InGaZnO$_4$ (amorphous, low density, 5.53 g/cm³), Ga atom (bonded to 4 O; 3.66 Å from the defect) (the higher in coupling of 2 such) at an O vacancy holding one H (charge +1; as H on metal; the missing O was bonded to 3 Ga and 1 Zn; nearest metals Ga at 2.1 Å, Zn at 2.2 Å, Ga at 2.4 Å, Ga at 2.5 Å and Ga at 3.1 Å); r²SCAN (remark: such values missed their lab check; a learned potential made the glass; the structure isn't a minimum in HSE06); NQCC C_Q for Ga-71: -16.8 MHz; asymmetry η$_Q$ of the quadrupole coupling tensor: 0.65